Calculations on the band of the antisymmetric deformation of CH3 bonded to Al (8 modes per cell) at the reacting site after the step O-SiMe3* + Al2Me6 → O-Al2Me5* + SiMe4 (earlier: SiMe3(NMe2) binds at O-H and loses NMe2 as HNMe2) on α-cristobalite SiO₂(101) with a single-silanol density of 4.9 nm⁻² (1.6 nm² cell) with GGA-PBEsol (remark: not checked against measurements; the product may have lower forms) yield a surface-normal component of the infrared intensity per cell of 7.8 km/mol.